DFT results

| formula | symmetry | theory | result |
|---|---|---|---|
| Pt6Sn2B | C2/m | r²SCAN | number of 2p electrons per boron atom in filled states 2.4; boron 2p band centre (filled states only, Fermi level at zero) -5.73 eV |
| GdRuGa3 | Pm-3m | r²SCAN | average net Bader charge per Gd atom 1.46 e; average net Bader charge per Ru atom -0.95 e; average net Bader charge per Ga atom -0.17 e |
| Cu2F3 | Imm2 | r2SCAN+U | enthalpy of formation -1.54 eV per atom |
| Mg3TaIr4 | P4/mmm | r²SCAN | mean Mg Bader volume 4.8 Å^3; mean Ta Bader volume 12.0 Å^3; mean Ir Bader volume 23.4 Å^3 |
| ZrIn | P4/mmm | r²SCAN | stiffness coefficient c11 172 GPa; stiffness coefficient c12 56.7 GPa; stiffness coefficient c13 75.9 GPa; stiffness coefficient c33 147 GPa; stiffness coefficient c44 84.6 GPa; stiffness coefficient c66 33.0 GPa |
| Li(H2SeO3)(HSeO3) | Pc | r2SCAN shifted to the HSE06 gap | RI (long-wavelength limit) 1.77; electronic dielectric constant 3.13; n(589 nm) 1.79; optical anisotropy Δn in the long-wavelength limit 0.048; optical birefringence at 589 nm 0.053; reciprocal dispersive power 42 |
| CsNaNpCl6 | P-31c | r2SCAN+rVV10 | μ_0M_s 0.11 T |
| Sr2CaTeO6 | R-3 | r²SCAN | average electron effective mass 0.53 m_0 |